compound	method	ideal work of separation [J/m²]	shortest interatomic distance across the interface [Å]	work function difference (MnPt minus Mo2B) [eV]
MnPt(001) on Mo2B(001)	r2SCAN+rVV10	4.41	2.64	-0.321